When the gas-phase dissociation SeMe(vinyl) → SeMe + C2H3 is calculated with r²SCAN-D4//ωB97X-D3(BJ) (remark: not checked against measurements), the bond dissociation energy at 0 K is 2.98 eV.
When gaseous C2H⁺ (triplet, cation of: ethynyl radical) is calculated with B2GP-PLYP-D3(BJ)//ωB97X-D3(BJ) (remark: the singlet is spin-contaminated, so the true gap is probably about twice this), the electronic energy of the singlet relative to the triplet is 0.51 eV.
We ran HSE06 on r²SCAN+rVV10 geometries on a free-standing (111) film of 3 cation layers cut from polar orthorhombic (Pca21) ZrO2 (polar axis c, with 4 H2O taken up on each face per 46 Å² cell) (remark: not checked against measurements; some molecules are loosely bound and turn easily; sensitive to the arrangement of H) and found that its vacuum level at the polarization's positive face minus that at its negative face is -0.59 eV and its change in ionisation energy from the bare film (from the bulk band edge, mean of both faces) is -1.45 eV.
When a surface Si atom (bonded to 4 O, and to N of the adsorbate; 1.4 Å below the adsorbate-free surface's top heavy atom) beside intact adsorbed Zr(NMe2)4 on am-SiO2 with a surface OH concentration of 4.1 per nm² (surface coverage 0.69 nm⁻²) is calculated with HSE06 ΔSCF on r²SCAN+rVV10 geometries (remark: its lab check passed, but had no case like this; one small patch, and a learned potential made the glass; the surface is metastable, as it has a lower form; at best metastable, as a reacted form is lower), the core-level Si 2p3/2 binding energy (from the vacuum level of the adsorbate-free surface, calibrated to one measured line) is 108.29 eV and the core-level Si 2p3/2 binding-energy shift (relative to the substrate's own line) is -0.62 eV.
We ran LAK on r²SCAN geometries on an In atom (neighbours O at 2.08, 2.11, 2.21, 2.25, 2.42 and 2.46 Å; nearest metal Ga at 3.18 Å; 5.35 Å from the defect) at an O vacancy (charge +1; the missing O was bonded to 2 In, 1 Ga and 1 Zn; nearest metals Zn at 1.8 Å, In at 2.0 Å, Ga at 2.1 Å, In at 3.1 Å and Ga at 3.6 Å) in a-InGaZnO4 (cooling rate 3 K/ps) (remark: not checked against measurements; a learned potential made the glass; it may ionize in a larger cell; the isotropic part lacks core polarization; this form is never the stable one in HSE06) and found that its isotropic ¹¹⁵In hyperfine coupling is 92.0 MHz, its principal ¹¹⁵In hyperfine value (smallest in size) is 90.0 MHz, its principal ¹¹⁵In hyperfine value (middle in size) is 90.0 MHz and its principal ¹¹⁵In hyperfine value (largest in size) is 95.0 MHz.
When the reaction Ir(C2H4)2Cp(g) + Al(CH3)3(g) → IrAl(s) + CpH(g) + 2 C2H4(g) + 2/3 C2H2(g) + 5/3 CH4(g) is calculated with optB88-vdW//rev-vdW-DF2 (remark: this method missed its lab check, putting depositions too far uphill), the electronic reaction energy is -0.92 eV, the reaction free energy with each gas at 1 bar (200 °C) is -3.08 eV, the reaction free energy with each gas at 1 bar (300 °C) is -3.50 eV and the reaction free energy with each gas at 1 bar (400 °C) is -3.91 eV.
We ran ωB97X-D3(BJ) on the bimolecular oxidative-addition reaction between Rh(CH2CHCH2)(CO)(g) and CH3CH2I(g) producing Rh(CH2CHCH2)(C2H5)I(CO)(g) and found that its Hirshfeld charge on the Rh in the product is 0.34 e.
When the Σ61 (954)[-111] symmetric tilt grain boundary in bcc Ta is calculated with DFT (PBEsol) (remark: the same calculation in r2SCAN missed its lab check; may depend on the cell's size), the grain boundary energy is 0.824 J/m².